Task: estimate the GGA-PBEsol result for In substituting for Si in LuAuSi in P-6m2 (1 in 8).
Answer: density of states N(E) averaged over approximately EF ± 0.4 eV 0.218 states/eV per atom

Q: What does HSE give for a neutral F interstitial in FrAsH in C2/m (36-atom cell, from the pure elements) (remark: doubtful: it includes the strain energy of another functional's geometry)?
A: The formation energy E_f is -3.49 eV.

Task: estimate the HSE result for the TaW4Mo5(110) surface in P4/mmm, No. 123 (slab thickness = 8.9 Å) (remark: doubtful).
Answer: density of states N(E) averaged over approximately EF ± 0.2 eV 0.534 states/eV per atom

Q: What does r²SCAN-L give for Zr at the Ti position (Zr_Ti) in gamma-CuTi-type TiAg (1 of 16 replaced)?
A: The density of states N(E) averaged over approximately EF ± 0.4 eV is 0.583 states/eV per atom.